Calculated properties

Stillinger-Weber (force field) predicts that Cd7S5Se2 (space group #119) has an elastic stiffness coefficient c44 of 43.07 GPa, an isotropic Poisson ratio (VRH) of 0.233, an aggregate compressional wave velocity VP of 4.632 km/s, a vt (polycrystal) of 2.733 km/s and a Debye temperature from elastic constants of 305.8 K.
r2SCAN gives La3AgGeS7 (space group #173) (under biaxial strain of -1% in the (0001) plane) a volume per atom of 23 Å³ per atom.
PBEsol gives ordered SnWSe2.5Te1.5 (space group #156) a density of states N(E) averaged over approximately EF ± 0.4 eV of 0.320 states/eV per atom.
MACE-MPA-0 (machine-learned potential) predicts that Pt10AuAlP2 (platinum gold aluminum phosphide) (space group #47) has a volume per atom of 16 Å³ per atom.
SevenNet-l3i5 (machine-learned potential) gives GeHfO4 (space group #65) (under uniaxial strain of -1.6% in the [001] direction) an energy difference ΔE with respect to the unstrained lattice of 2.927 meV/atom and an applied uniaxial stress (σ > 0 for tension) of -5.245 GPa.
PET-MAD-S 1.6 (machine-learned potential) gives ordered W0.5Mo0.5O3 (space group #85) (under biaxial strain of +2.4% in the (001) plane) a volume per atom of 14 Å³ per atom.
r2SCAN predicts that intermetallic Ag2PdSn (space group #6) has a computed Eg of 0.0 eV.
rSCAN gives Th2FeS5 (thorium iron sulfide) (space group #15) (collinear AFM, moments changing sign from one (001) plane to the next) (remark: doubtful: it includes the strain energy of another functional's geometry) an E − EFM (reference started ferromagnetic) of -95.84 meV per Fe atom.
PET-MAD-S 1.6 (machine-learned potential) gives intermetallic Ti6IrAu (space group #200) a Hill-averaged shear modulus GH of 49.77 GPa, a Young's modulus (Voigt–Reuss–Hill average) of 133.0 GPa, an elastic stiffness coefficient c11 of 219.9 GPa, an elastic stiffness coefficient c12 of 93.57 GPa and an elastic stiffness coefficient c44 of 42.41 GPa.
rev-vdW-DF2 predicts that MoReSe4 (molybdenum rhenium selenide) (space group #8) (under uniaxial strain of -2.4% in the [100] direction) has a volume per atom of 20 Å³ per atom.
PBEsol gives Ba2TiPbO6 (barium titanium lead oxide) (space group #225) (under biaxial strain of -1.2% in the (001) plane) an energy difference ΔE with respect to the unstrained lattice of 4.215 meV/atom and an avg. in-plane stress (+ = tension) of -3.816 GPa.
PBE predicts that CaPbTi2O6 (calcium lead titanium oxide) (space group #38) has a ρ of 5.513 g/cc, a mean nearest-neighbour (NN) spacing of 1.966 Å, a cell length a of 3.757 Å, a lattice parameter b of 7.600 Å and a minimum pair distance r_min around Pb sites of 2.378 Å.